tetragonal As1 Cu1 Ge1 Zr1 (space group P4/nmm, No. 129), (100) slab, 3.7 Å thick layer by r²SCAN → ⟨d_NN⟩ 2.522 Å, film thickness measured between the outermost atomic centers 3.006 Å, minimum interatomic distance 2.419 Å
tetragonal Ba2 Mg1 Sr1 (space group P4mm, No. 99), (110) slab, 12.0 Å thick layer by r²SCAN → ⟨d_NN⟩ 3.758 Å, film thickness measured between the outermost atomic centers 9.436 Å, minimum interatomic distance 3.487 Å
rhombohedral Ni3 Pd1 (space group R-3m, No. 166), (10-10) slab, 5.2 Å thick layer by PBEsol → ⟨d_NN⟩ 2.409 Å, film thickness measured between the outermost atomic centers 4.641 Å, minimum interatomic distance 2.346 Å
tetragonal Fe1 Ga4 Rh5 (space group P4/mmm, No. 123), (110) slab, 8.4 Å thick layer by r²SCAN → ⟨d_NN⟩ 2.541 Å, film thickness measured between the outermost atomic centers 6.728 Å, minimum interatomic distance 2.490 Å
Y4ScSe4 (space group I4/m), (110) surface, 6.2 Å film by r²SCAN → ⟨d_NN⟩ 2.752 Å, film thickness measured between the outermost atomic centers 4.992 Å, minimum interatomic distance 2.681 Å
monoclinic Ag3 Au1 (space group C2/m, No. 12), (010) slab, 4.3 Å thick layer by r²SCAN → ⟨d_NN⟩ 2.824 Å, film thickness measured between the outermost atomic centers 2.836 Å, minimum interatomic distance 2.777 Å
Co3Pd (space group I4/mmm), (100) surface, 5.4 Å film by r²SCAN → ⟨d_NN⟩ 2.520 Å, film thickness measured between the outermost atomic centers 3.869 Å, minimum interatomic distance 2.490 Å
orthorhombic TlO4Cl (space group Pnma, No. 62), (001) slab, 3.7 Å thick layer by HSE06 → ⟨d_NN⟩ 1.698 Å, film thickness measured between the outermost atomic centers 2.547 Å, minimum interatomic distance 1.432 Å